DFT results

[r2SCAN] InMg2CuSe4 (space group No. 121): formation energy = -1.00 eV per atom
[r2SCAN] Sr6K (space group No. 148): formation energy = 0.04 eV per atom
[r2SCAN] Zr4YN4 (space group No. 87): formation energy = -1.74 eV per atom
[r2SCAN+rVV10] PdLaO3 (space group No. 62): formation energy = -2.21 eV per atom
[r2SCAN] LiNpRh2 (space group Fm-3m): formation energy = -0.52 eV per atom
[r2SCAN+U] Mn8Ba8O21 (space group No. 6): formation energy = -2.56 eV per atom
[r2SCAN+D4] Bi4GeSe4 (space group No. 164): formation energy = -0.26 eV per atom
[HSEsol] ordered AuGaTe1.5Se0.5 (space group No. 5): formation energy = -0.31 eV per atom
[r2SCAN] Bi3Mo2AsO12 (space group P1): formation energy = -1.71 eV per atom
[PBEsol] TaSnS2 (space group No. 194): formation energy = -0.94 eV per atom
[r2SCAN+U] Ba2CrVO6 (space group P63/mmc): formation energy = -2.80 eV per atom
[PBE0] PoO2 (space group No. 225): formation energy = -0.85 eV per atom [expt.: formation enthalpy = -60 kcal/mol (298 K)]